Simulation summary

Calculations on Ag$_9$Pt$_6$F$_2$ in P$\bar{3}$1m with r2SCAN yield a density of 13.42 g/cc, a formation energy with respect to competing phases of 67 meV per atom, an E$_{coh}$ of 3.91 eV per atom and a DOS at E$_F$ of 0.36 per eV per atom.